When RuCpEt(CO)2 adsorbed on Si0.5Ge0.5(100)-(2×1), with one H on each dimer atom (coverage 0.82 per nm², intact) is calculated with r2SCAN+rVV10 (remark: one random arrangement of the alloy), the shortest nonbonded distance from adsorbate Ru to surface H is 3.17 Å.